Calculated properties

* monoclinic ZrO2 (space group P21/c), Ga on Zr's site next to Ge on Zr's site, charge 0, spin 1/2, about C1 symmetry, nucleus: Ge with 6 O at 1.87 to 2.00 Å, part of the defect, 1.88 Å from the atom with the most spin: HSE06 (remark: a lower, rearranged state exists; the isotropic part lacks core polarization) ⁷³Ge Fermi contact hyperfine interaction 11.2 MHz, ⁷³Ge anisotropic hf coupling A$_{aniso}$ (A∥ = A$_{iso}$ + 2A_aniso) 0.27 MHz
* hexagonal Re (space group P6$_3$/mmc), free-standing (10$\bar{1}$0) slab, 3.11 nm thick,, 26 atomic layers, both faces Re-terminated and cut 0.80 Å above the next layer: r²SCAN (remark: this method missed its lab check on elements' work functions) WF 4.72 eV
* I41/amd TiO$_2$ (anatase) as a freestanding (100) slab 8 cation layers thick, 2×1 cell, with 3 × (O added as a peroxide) on each face per 72 Å² cell: r2SCAN+rVV10 (remark: not checked against measurements) interlayer relaxation between cation layers 1 and 2 relative to the bulk (numbered from the surface, averaged over both faces) -9.3 %, interlayer relaxation between cation layers 2 and 3 relative to the bulk (numbered from the surface, averaged over both faces) 6.4 %, interlayer relaxation between cation layers 3 and 4 relative to the bulk (numbered from the surface, averaged over both faces) -4.8 %, interlayer relaxation between cation layers 4 and 5 relative to the bulk (numbered from the surface, averaged over both faces) 4.5 %
* amorphous In-Zn oxide (In:Zn = 2:1), O atom (neighbours In at 2.10 Å (which has 5 O), In at 2.11 Å (5 O), In at 2.14 Å (5 O); 2.44 Å from the defect) at an O vacancy holding two H (charge 0; as two H on metals; the missing O was bonded to 4 In; nearest metals In at 2.1 Å, In at 2.3 Å, In at 2.4 Å, In at 2.8 Å and Zn at 3.7 Å): LAK on r2SCAN geometries (remark: such values missed their lab check; a learned potential made the glass) C_Q(¹⁷O) 4.48 MHz, quadrupolar asymmetry parameter η$_Q$ 0.56
* theta-Al$_2$O$_3$, $\mathrm{F_{O}}$-$\mathrm{Ga_{Al}}$ pair, charge 0, spin 1/2, on the Al site with 4 O at a mean 1.77 Å and the O site with 3 Al at a mean 1.83 Å, about Cs symmetry, nucleus: Ga with 3 O at 1.87 to 1.89 Å, part of the defect and with the most spin: DD-PBE0 on HSE06 geometries (remark: this charge is never the stable one) e²qQ/h for ⁶⁹Ga 14.7 MHz, net spin within the atom's Voronoi cell 0.463 electrons
* gas-phase proton-transfer reaction Si(CH$_3$)$_4$ + CH$_3$OH → Si(CH$_3$)$_3$(OCH$_3$) + CH$_4$: r2SCAN-D4//ωB97X-D3(BJ) reaction enthalpy ΔH$_r$ (298 K) -111.4 kJ/mol
* orthorhombic TiSi$_2$ (space group Cmcm), Ni in solid solution, rich limits set by the pure elements or spontaneous vacancies, ignoring other compounds: optB86b-vdW on r2SCAN geometries (remark: the same calculation in r2SCAN missed its lab check) equilibrium activation energy for diffusion by the Ti vacancy mechanism, relative to its most stable site (Ti-rich limit) 10.14 eV, activation energy for Si-vacancy-mediated diffusion at equilibrium under Ti-rich conditions, referenced to the most stable site 1.49 eV, activation energy for Ti-vacancy-mediated diffusion at equilibrium under Si-rich conditions, referenced to the most stable site 5.90 eV, equilibrium activation energy for diffusion by the Si vacancy mechanism, relative to its most stable site (Si-rich limit) 2.34 eV
* tetragonal ZrSiO$_4$ (space group I4$_1$/amd), tantalum hopping between interstitial positions, path: the lowest for long-range travel along one line, charge +2: r²SCAN (remark: the supercell may bias an open shell's anisotropy; a doubtful electronic state; not checked against measurements) activation energy for migration under hydrostatic strain, volume change -1.5% 0.295 eV, activation energy for migration under hydrostatic strain, volume change +1.5% 0.265 eV, migration energy at -2% biaxial strain in the (001) plane 0.487 eV, migration energy at +2% biaxial strain in the (001) plane 0.051 eV, migration energy at -1% strain under uniaxial stress along [100], most favorable orientation 0.422 eV, migration energy at +1% strain under uniaxial stress along [100], most favorable orientation 0.304 eV
* amorphous In-Ga-Zn oxide (In:Ga:Zn = 5:1:3), O atom (bonded to 3 In and 1 Zn; 2.74 Å from the defect) at an O vacancy with one H 2.5 Å away (charge -1; as H on metal; the missing O was bonded to 3 In and 1 Zn; the metals nearest to the vacant site are In at 1.6 Å, In at 1.8 Å, Zn at 2.7 Å, In at 2.7 Å and In at 3.3 Å): r²SCAN (remark: not checked against measurements; a learned potential made the glass; metals trap two of the electrons, and in HSE06 such forms are almost never as stable as charge +1; without the cell's charged background, about 0.2 eV higher per unit of positive charge; with the core hole its sign may differ) initial-state contribution to the O 1s binding energy shift from the average over O atoms in the defect-free film -0.23 eV, initial-state chemical shift of the O 1s XPS binding energy from the same atom's defect-free value -0.31 eV
* silicon (amorphous, hydrogenated, 10 at.% H, cell formula H$_{12}$Si$_{108}$), reaction Si-H + CH3OH → Si-OCH3 + H2 of one molecule with one Si-H bond, at one 1.5 Å bond picked for a low transition state, with the attacked Si bonded to H at 1.50, Si at 2.32, Si at 2.36 and Si at 2.37 Å, and the leaving H to 1 Si: PBE0-D3(BJ) on r2SCAN+rVV10 geometries (remark: not checked against measurements; a learned potential made the glass; other bonds change too; some cells of the glass have a lower form) energy of the pre-reaction complex relative to the gas-phase molecule and the bare glass -0.44 eV
* non-crystalline In-Zn oxide of metal composition In:Zn = 1:2, O atom (bonded to 4 Zn; 3.21 Å from the defect) at interstitial H (charge +1; as a hydroxyl; nearest metals Zn at 2.3 Å, Zn at 2.5 Å, Zn at 2.5 Å, In at 2.6 Å and Zn at 2.7 Å): LAK on r2SCAN geometries (remark: such values missed their lab check; a learned potential made the glass) C_Q(¹⁷O) 1.99 MHz
* wurtzite GaN (space group P63mc), Be on Ga's site next to a vacancy of N, net spin 0 μB at charge +2 and 1 μB at charge +1: DD-r2SCAN (remark: one charge is never the lowest (negative U); such values missed their lab check) E$_{rel}$ (q = +2, from the q = +1 geometry) 0.98 eV, dimensionless Huang–Rhys coupling constant S for the defect relaxing in charge state +2 from its charge +1 geometry 43, effective phonon energy ħΩ in charge state +2, along the +2/+1 configuration coordinate 20 meV, E$_{rel}$ (q = +1, from the q = +2 geometry) 1.04 eV, dimensionless Huang–Rhys coupling constant S for the defect relaxing in charge state +1 from its charge +2 geometry 42, effective phonon energy ħΩ in charge state +1, along the +2/+1 configuration coordinate 22 meV
* Fe cluster with 6 atoms on Rh(111), lowest form found, unreacted with the surface: PBEsol (remark: the same calculation in r2SCAN+rVV10 missed its lab check) energy gain per atom on clustering of isolated adatoms (positive if clustering is favourable) 0.33 eV, binding energy of one atom to the rest of the adsorbed cluster, relative to an isolated adatom (positive if bound) 0.45 eV, E$_f$/atom, referenced to the bulk metal 0.63 eV, per-atom atomization energy of the supported cluster, to free atoms and the bare surface 5.03 eV, reaction energy for dissociation into adsorbed fragments of 4 and 2 atoms 0.84 eV, reaction energy for dissociation into adsorbed fragments of 3 and 3 atoms 0.75 eV
* threefold-coordinated Ge atom with one dangling bond and three Ge neighbours, near the interface between GeO$_2$ and Ge(111), 1.0 Å into the Ge from interface 1, total charge 0, reaction: Ge• + H2 → Ge-H + H: HISS (remark: one path at one site in one model; the released atom ends up bonded, not free; may include a change elsewhere in the stack; the reactants have a lower arrangement; not checked against measurements) E$_{IS}$ relative to neutral DB + H$_2$(g) 0.41 eV
* OH-terminated α-cristobalite SiO$_2$(101) with 4.9 single Si-OH groups per nm², band of the bend of OH bonded to Si (one mode per cell) at the reacting site after the step O-H* + HfCp(NMe2)3 → O-Hf(NMe2)3* + CpH, 1.6 nm² cell: r2SCAN+rVV10 (remark: such values missed their lab check in r2SCAN+rVV10; the product may have lower forms) harmonic frequency 1230 cm⁻¹, ω$_{harm}$ (D in place of H) 890 cm⁻¹
* amorphous phase of In-Ga-Zn-O with 2:3:1 cation stoichiometry, O atom (bonded to 1 In and 3 Ga; 3.82 Å from the defect) at interstitial H (charge +1; as a hydroxyl; nearest metals Zn at 2.3 Å, Ga at 2.6 Å, In at 2.6 Å, In at 2.7 Å and Ga at 2.9 Å): r²SCAN (remark: not checked against measurements; a learned potential made the glass; without the cell's charged background, about 0.2 eV higher per unit of positive charge; with the core hole its sign may differ) initial-state contribution to the O 1s binding energy shift from the average over O atoms in the defect-free film 0.53 eV, initial-state chemical shift of the O 1s XPS binding energy from the same atom's defect-free value 0.09 eV
* hafnon (HfSiO$_4$), $\mathrm{Pd_{i}}$ defect: DD-RSH-CAM (remark: a lower state may be missing; a further charge may be stable; this method missed its lab check) max. stable charge state q 4 e
* the first transition state in the aqueous cleavage of the Si-H bond of SiF3-H by water (helped by H3PO4), 3 further explicit waters, etchant at 1 mol/L, associative path; at this point: Si-O forms and H transfer: B3LYP-D4/C-PCM Si–H(leaving group) distance 1.451 angstrom, magnitude of the imaginary wavenumber 125 cm⁻¹, forming Si–O bond distance 2.277 angstrom, angle between the incoming and leaving groups at the reaction center 81 degrees
* non-crystalline Ga-Zn oxide of metal composition Ga:Zn = 1:5, Zn atom (neighbours O at 1.95, 1.96 and 1.98 Å; nearest metal Zn at 2.70 Å; 2.43 Å from the defect) at an O vacancy holding one H (charge 0; as H on metal; the missing O was bonded to 4 Zn; nearest metals Zn at 1.8 Å, Zn at 1.9 Å, Zn at 2.1 Å, Zn at 2.4 Å and Zn at 3.6 Å): LAK on r2SCAN geometries (remark: not checked against measurements; a learned potential made the glass; the isotropic part lacks core polarization; this form is never the stable one in HSE06) zinc-67 isotropic hyperfine constant 118 MHz, smallest-magnitude principal value of the ⁶⁷Zn hyperfine tensor 107 MHz, ⁶⁷Zn hyperfine tensor eigenvalue of second-largest magnitude 111 MHz, principal ⁶⁷Zn hyperfine coupling constant of largest magnitude 137 MHz
* bare bixbyite Y2O3(111), reaction Y* + CH3COOH(g) → Y(CH3COO)* + H* (on O) at a top Y atom (originally bonded to 5 O), 1.94 nm² cell: ωB97M-V//r2SCAN+rVV10 (remark: not checked against measurements; a state may be metastable) ligand uptake energy (negative = exothermic) -2.94 eV
* a single Mn adatom on Hf(0001): PBEsol shortest adatom–Hf bond length at the saddle point of the hop with the lowest activation energy 2.62 angstrom, height above the topmost atom of the clean surface at the saddle point of the lowest-barrier hop 1.97 angstrom, adatom spin moment magnitude (Hirshfeld) at the lowest-barrier hopping saddle point 3.78 μB
* isolated Sn adatom on Pd(111) at an A step (square microfacet): r2SCAN+rVV10 (remark: the slab's magnetism may be an artefact) step-foot site energy referenced to the terrace -0.895 eV
* clean monoclinic WO$_3$(001) surface, etch step ClF3(g) → ClF (on 1 O) + 2 F (each on 1 W) (ClF3 breaking its Cl-F bond), 1.08 nm² cell: r2SCAN+rVV10 (remark: not checked against measurements) reaction energy with the separated reactants as the zero of energy -1.93 eV
* the reaction Ir(MeCp)(cod)* → Ir(cyclo[CCH2CH2CHCHCH2CH2CH])(MeCp)* + H* on Ir(111) precovered with 5.6 CO per nm², 1.61 nm² cell, cod: 1,5-cyclooctadiene: optB88-vdW//rev-vdW-DF2 (remark: the same calculation in rev-vdW-DF2 missed its lab check on clean surfaces' barriers; the clean surface's value is doubtful) change in transition-state energy from the clean surface, with both energies relative to the gas 0.24 eV
* amorphous Ga$_2$O$_3$, Ga atom (neighbours O at 1.82, 1.88 and 1.89 Å; H at 1.54 Å; nearest metal Ga at 2.89 Å; 1.54 Å from the defect) at interstitial H (charge -1; as H on metal; nearest metals Ga at 1.5 Å, Ga at 2.5 Å, Ga at 2.8 Å, Ga at 3.0 Å and Ga at 3.2 Å): LAK ΔSCF on r2SCAN geometries (remark: not checked against measurements; a learned potential made the glass; usually not the lowest form at this charge; includes a lasting rearrangement of the glass; without the cell's charged background, about 0.2 eV higher per unit of positive charge) Ga 2p binding energy relative to the average for gallium in the defect-free film -0.41 eV
* amorphous Ga-Zn oxide (Ga:Zn = 5:1), Ga atom (bonded to 4 O; 3.61 Å from the defect) at an O vacancy holding one H (charge -1; as H on metal; the missing O was bonded to 3 Ga; nearest metals Ga at 1.6 Å, Ga at 2.1 Å, Ga at 2.2 Å, Zn at 3.2 Å and Ga at 3.6 Å): HSE06 on r2SCAN geometries (remark: such values missed their lab check; a learned potential made the glass; metals trap two of the electrons) quadrupole interaction constant C_Q of the ⁷¹Ga nucleus -27.5 MHz
* H/Ge(100)-(2×1) at 1 ML coverage (one H on each dimerized Ge), band of the bend of GeH bonded to three Ge (2 modes per cell) at the reacting site after the step Ge-H* + HfCl4 → Ge-HfCl3* + HCl, 1.3 nm² cell: rev-vdW-DF2 (remark: not checked against measurements; the product may have lower forms) infrared intensity I$_⊥$ (per cell, field perpendicular to the surface plane) 0.8 km/mol
* AlN, $\mathrm{Be_{Al}}$-$\mathrm{S_{N}}$ pair, charge +1, spin 1/2, about Cs symmetry, nucleus: Al with 4 N at 1.89 to 1.90 Å, 1.9 Å from the atom with the most spin: HSE06 (remark: the isotropic part lacks core polarization) ²⁷Al isotropic hyperfine coupling constant -27.0 MHz, ²⁷Al dipolar hyperfine coupling b (A$_∥$ = a$_{iso}$ + 2b) 0.83 MHz
* Si self-diffusion along the Σ3 (112)[1-10] symmetric tilt grain boundary in diamond-cubic Si, charge 0: HSE06 (remark: not checked against measurements) E$_m$(V_Si) along [1$\bar{1}$0] 1.22 eV, E$_m$(V_Si) along [11$\bar{1}$] 1.65 eV, E$_m$^SIA along [1$\bar{1}$0] for Si 0.42 eV, E$_m$^SIA along [11$\bar{1}$] for Si 1.56 eV
* gas-phase DEA channel W(CO)$_3$(NH$_3$) + e⁻ → W(CO)$_2$(NH$_3$)⁻ + CO: CCSD(T)//ωB97X-D3(BJ) (remark: not checked against measurements) thermochemical threshold at 0 K 1.88 eV
* the fourth intermediate in the aqueous cleavage of the Si-N bond of Si(OSiH3)2(NH2)-NHSiH3 (a cluster model of silicon oxynitride) by F⁻ with NH4⁺, 3 further explicit waters, etchant at 1 mol/L, its parts already together, associative path; at this point: adduct: ωB97M-V/SMD//B3LYP-D4 WBI(Si–N_leaving) 0.60, partial charge on the central Si from IAO population analysis 1.78 e, net atomic charge of the leaving N from IAO population analysis -1.15 e, Wiberg bond order (WBO) of the new silicon–fluorine bond 0.47
* neutral Si–N hydrolysis of Si(NH$_2$)$_2$(OH)-NHSiH$_3$ (Si3N4 cluster model) in water, 2 further explicit waters, in pure water, associative path: LC-ωPBE-D3(BJ)/SMD//B3LYP-D4 (remark: this method missed its lab check; in ωB97M-V/SMD it lies below a neighboring minimum, so is no barrier from that side) free energy of the H-transfer transition state TS3 relative to the isolated reactants at 25 °C 28.8 kJ/mol